First-principles data

crystal & case & theory & remark & result \\
\hline
fragmentation of surface-bound RuH$_2$(PF$_3$)$_2$ into surface-bound RuH$_2$(PF$_3$) and PF$_3$ on aluminum-terminated RuAl(100) with 7.4 predeposited aluminum atoms per square nanometer & 1.07 nm² cell & harmonic transition-state theory on r²SCAN+rVV10//rev-vdW-DF2 & the same calculation in rev-vdW-DF2 missed its lab check on clean surfaces' barriers & log10 of the forward rate constant in s⁻¹ (200 °C) 2.3; log10 of the forward rate constant in s⁻¹ (300 °C) 4.2; log10 of the forward rate constant in s⁻¹ (400 °C) 5.6; log10 of the backward rate constant in s⁻¹ (300 °C, per site at unit coverages) 5.2 \\
W/TiN/W via interface, bcc W(110) on both sides, with 7 atomic planes of Ti-terminated rock-salt TiN(111) & listed from the bottom up, matched at 10:9:10 surface cells, strained by up to 1.3%, close-packed rows parallel & r2SCAN meta-GGA & an idealized interface & interlayer spacing (between the TiN and the upper W) 2.35 Å; shortest N-W distance (between the TiN and the upper W) 3.58 Å; shortest Ti-W distance (between the TiN and the upper W) 2.72 Å \\